Computed values

Zr2NiAs (space group P21/m); r²SCAN; field gradient Vzz (Ni) -3.37 ×10²¹ V/m²; field gradient's asymmetry (Ni) 0.29; quadrupole coupling size (Ni) 13.2 MHz; highest NQR line (Ni) 6.70 MHz; field gradient Vzz (As) -1.70 ×10²¹ V/m²; field gradient's asymmetry (As) 0.93
Y6InSe3 (space group P21/m); r²SCAN+rVV10; states at the Fermi level 0.51 per eV per atom
RuS3O9 (space group Cc); r²SCAN; elastic constant (C46) -3.6 GPa
Mg2IrGa3 (space group P63/mmc); r²SCAN; plasma frequency 4.95 eV; rms Fermi velocity 6.92 ×10⁵ m/s; resistivity times mean free path 14.7 ×10⁻¹⁶ Ω m²; lowest plasma frequency 4.53 eV; highest plasma frequency 5.69 eV; resistivity times mean free path along best axis 11.8 ×10⁻¹⁶ Ω m²